- InGaZnO4 quenched into the amorphous state at 270 K ps⁻¹, O atom (bonded to 3 Ga; 3.40 Å from the defect) at interstitial H (charge -1; as H on metal; nearest metals Ga at 1.6 Å, Zn at 2.5 Å, Zn at 2.8 Å, Ga at 3.1 Å and Ga at 3.2 Å): DFT (r2SCAN) (remark: not checked against measurements; a learned potential made the glass; usually not the lowest form at this charge; without the cell's charged background, about 0.2 eV higher per unit of positive charge; with the core hole its sign may differ) O 1s BE shift (initial state only) vs. mean O BE of the defect-free film 0.14 eV, O 1s binding energy shift without final-state effects, relative to the same atom in the absence of the defect -0.20 eV
- the gas-phase reaction SnCl3(dmae) → SnCl3 + dmae, dmae: 2-dimethylaminoethoxo: a collision-limit estimate on ωB97M(2)//PBE0-D3(BJ) (remark: not checked against measurements) upper limit of log10 k∞ (k∞ in s⁻¹) at 200 °C -20.8, upper limit of log10 k∞ (k∞ in s⁻¹) at 300 °C -13.5, upper limit of log10 k∞ (k∞ in s⁻¹) at 400 °C -8.4
- SiBr4 adsorption complex on clean Co(0001), coverage 1.19 per nm², reacted: split into SiBr (on Co) and 3 × Br (on Co), 3 Br-Si bonds opened: rev-vdW-DF2 (remark: the same calculation in r2SCAN+rVV10 missed its lab check; other products may be lower) E_ads for reactive adsorption from the gas phase (negative if exothermic) -4.28 eV
- amorphous In-Ga-Zn-O (In:Ga:Zn = 1:3:6), Zn atom (neighbours O at 1.86, 1.91 and 1.93 Å; nearest metal Ga at 3.03 Å; 2.18 Å from the defect) at an O vacancy (charge +1; the missing O was bonded to 1 In, 2 Ga and 1 Zn; nearest metals Ga at 1.7 Å, Zn at 2.2 Å, In at 2.6 Å, Ga at 2.8 Å and Ga at 3.1 Å): HSE06 on r²SCAN geometries (remark: a learned potential made the glass; this form is never the stable one in HSE06) s contribution to the local spin moment in the PAW sphere 0.006 electrons, n_p↑ − n_p↓ within the atomic PAW sphere 0.011 electrons, on-site d spin population (PAW sphere) 0.006 electrons
- the reaction cyclo[CCCHCHCH]* → cyclo[CCCCHCH]* + H* on Al/Ir-terminated IrAl(110): harmonic transition-state theory on r²SCAN+rVV10//rev-vdW-DF2 (remark: the same calculation in rev-vdW-DF2 missed its lab check on barriers) log10 of the forward rate constant in s⁻¹ at 200 °C -3.1, log10 of the forward rate constant in s⁻¹ at 300 °C -0.4, log10 of the forward rate constant in s⁻¹ at 400 °C 1.5, log10(k_rev/s⁻¹) at 300 °C, per site at unit coverages 8.7
- the bcc Mo(110) / Os2Al3-type Ru2Al3(110) junction, listed from the bottom up, matched at 13:3 surface cells, strained by up to 2.3%, each crystal's close-packed rows turned from the last one's by 1°: DFT (PBEsol) (remark: the same calculation in r2SCAN missed its lab check; an idealized interface) W_adh, Ru2Al3 on Mo 4.35 J m-2
- intact H2 molecule in the interstitial space of amorphous In–Ga–Zn oxide (In/Ga/Zn = 1/3/2), mean over positions adjacent to cavities, electron chemical potential at the CBM, measured from H2 gas: DFT (r2SCAN) (remark: a learned potential made the glass; not checked against measurements) formation energy of intact H2 in charge state 0 0.11 eV
- α-aluminum(III) oxide (#167), (V(O)–C(O)) defect complex, charge +1, spin 1/2, about C1 symmetry, nucleus: Al with 5 O at 1.84 to 2.06 Å and 1 C at 2.08 Å, 2.08 Å from the atom with the most spin: PBEsol on HSE06 geometries ²⁷Al quadrupolar coupling constant -6.03 MHz, spin-up minus spin-down electron count in the atom's Voronoi cell 0.043 electrons
- S on the Al site at the coincidence interface between Al3Sc(111) and Ta-terminated TaN(0001) in the WC structure, solute coverage 1 atom per 0.87 nm², 1:4 coincidence cell, 0° rotation, TaN strained -1.6% and -1.6%: DFT (r2SCAN) (remark: not checked against measurements; an idealized interface, with no sites tried inside the TaN) lowest segregation energy, referenced to a substitutional site in bulk Al3Sc (negative values favour segregation) -0.33 eV
- bare Mo(110), tricarbonyl(cycloheptatriene)molybdenum adsorbed on a full inhibitor layer of ethanol (bound by EtOH → C2H5O* + ½ H2; 5.9 per nm²), 1.54 nm² cell: optB88-vdW//r²SCAN+rVV10 (remark: not checked against measurements; it binds more strongly between the inhibitors) energy of molecular adsorption, with negative values meaning bound -0.75 eV
- SiO2 on 4H-SiC(0001) and (000-1) (model 3), added F atom (bonded to 1 C at 1.43 Å; 0.7 Å into the amorphous SiO2 from the interface at the C face (000-1) of 4H-SiC) at a C dangling bond (backed by three Si) with added F (charge 0; at the interface at the C face (000-1) of 4H-SiC) in a stack: HSE06 ΔSCF (remark: atoms' shifts narrowly missed their lab check; one small model of the interface) F 1s binding energy relative to the 4H-SiC valence band maximum, calibrated to one measured line 684.02 eV
- MoF4⁺ + OH dissociation channel of isolated MoF4(OH)⁺: ωB97M-V//ωB97X-D3(BJ) (remark: not checked against measurements; a structure keeps a stray imaginary mode) fragmentation energy at 0 K 3.17 eV